{"formula": "GeNiPtSi", "sg": "P2₁/m", "xc": "DFT (r2SCAN)", "remark": "doubtful: it includes the strain energy of another functional's geometry", "ΔH_f [eV/atom]": -0.48}
{"formula": "AsFRe", "sg": "P-6m2", "xc": "optB86b-vdW", "ΔH_f [eV/atom]": -0.18}
{"formula": "Ni₂InGe (nickel indium germanide)", "sg": "Fm-3m", "xc": "DFT (PBE)", "ΔH_f [eV/atom]": -0.04}
{"formula": "Ge2V2Te5", "sg": "P-3m1", "xc": "rev-vdW-DF2", "ΔH_f [eV/atom]": -0.10}
{"formula": "HfTi₇Si₈ (hafnium titanium silicide)", "sg": "Pmmm", "xc": "PET-MAD-S 1.6 (machine-learned potential)", "ΔH_f [eV/atom]": -0.52}
{"formula": "Ca4GeBr4", "sg": "P-43m", "xc": "DFT (LDA)", "ΔH_f [eV/atom]": -1.55}
{"formula": "KCuVN₂ (potassium copper vanadium nitride)", "sg": "P-4m2", "xc": "PET-OMat-S (machine-learned potential)", "ΔH_f [eV/atom]": -0.29}
{"formula": "VHfS4", "sg": "P2/m", "xc": "PBE+D3(BJ)", "ΔH_f [eV/atom]": -1.26}